Calculated properties

| compound | case | method | remark | isotropic ⁶⁹Ga hyperfine coupling a [MHz] | axial ⁶⁹Ga hyperfine coupling b (A∥ = a + 2b) [MHz] |
|---|---|---|---|---|---|
| wurtzite GaN | Mg_Ga-Fe_Ga, charge -1, spin 5/2, about Cs symmetry, nucleus: Ga with 4 N at 1.94 to 1.95 Å, 3.18 Å from the atom with the most spin | PBEsol on HSE06 geometries | the isotropic part lacks core polarization | 10.6 | 1.10 |